Simulation summary

| compound | space group | case | theory | electron work function [eV] |
|---|---|---|---|---|
| IrPtSn4 | P4/mmm | (101) surface, 11.1 Å film | PBEsol | 4.3 |
| ScPtNiGa | P63mc | (10-10) surface, 3.6 Å film | HSE06 | 3.7 |
| rhombohedral P1 Se2 Ti2 | R3̄m | free-standing 2D crystal, thickness 1 layer | LDA | 5.5 |
| Ga1 Y1 Zn2 | - | film, in (101̄0) orientation,, thickness t ≈ 7 Å (ordered-cell indices), Gd substitution at the outermost Y sites | r²SCAN | 3.0 |
| Ga3 Ta5 | - | film, in (100) orientation,, slab thickness of about 10 Å | LDA | 4.4 |
| trigonal Co2 Cu1 Ni1 (112̄0) surface | P3m1 | t_film = 3.7 Å | PBEsol | 4.5 |
| Pd3InSn2 | Cmcm | (110) surface, 12.2 Å film | HSE06 | 4.3 |
| tetragonal Ni4 Pt5 (110) surface | I4/mmm | t_film = 11.3 Å | r²SCAN | 5.4 |